Simulation summary

Compound & Space group & Functional & Remark & Formation energy from the elements [eV/atom] & expt. \\
\hline
trigonal In2AlN2As & P3m1 & GGA-PBEsol & - & -0.1 & - \\
CoAg & P63/mmc & r²SCAN & - & 0.4 & - \\
trigonal WSnTe4 & P3m1 & DFT-LDA & - & 0.1 & - \\
hexagonal PrMn3FeB & P6/mmm & GGA-PBE & - & 0.0 & - \\
monoclinic CuNi2P2O8 & P21/c & PBE+U & - & -2.0 & - \\
rhombohedral GaSbSe2Te & R3m & r2SCAN+D3(BJ) & doubtful: it includes the strain energy of another functional's geometry & -0.3 & - \\
cubic perovskite YAlO3 & - & GGA-PBE & - & -3.2 & YAlO3 (perovskite, Pnma): formation enthalpy -1813.4 kJ/mol, or -3.7589 eV/atom (298 K) \\
tetragonal KGaF4 & I-4m2 & DFT-LDA & doubtful: it includes the strain energy of another functional's geometry & -2.8 & - \\
TiNbMoSi6 & P2 & DFT-LDA & doubtful: it includes the strain energy of another functional's geometry & -0.6 & - \\
orthorhombic NdCoAl & Pnma & GGA-PBE & - & -0.4 & - \\
tetragonal Ba3Si2 & P43212 & PET-OMAD-S (machine-learned potential) & - & -0.4 & - \\
monoclinic Ga3AlP2As2 & Cm & PET-MAD-S 1.6 (machine-learned potential) & - & -0.5 & - \\
trigonal Zn2Ga2S5 & P-3m1 & MACE-MPA-0 (machine-learned potential) & doubtful: it includes the strain energy of another functional's geometry & -0.5 & - \\
monoclinic CuInBr4 & P2/m & DFT-LDA & doubtful: it includes the strain energy of another functional's geometry & -0.8 & - \\
Ga2InBN4 & Pm & SevenNet-l3i5 (machine-learned potential) & - & -0.2 & - \\
orthorhombic TaW4Ti3 & Cmmm & r²SCAN & - & 0.0 & - \\